compound; system; functional; remark; QB(Ni) [e]; total spin magnetic moment [μB]
Ni atom dissolved interstitially in amorphous TiO2; charge +2 e, most stable site in each amorphous cell, cell-averaged; r2SCAN meta-GGA; a learned potential made the glass; 1.33; 2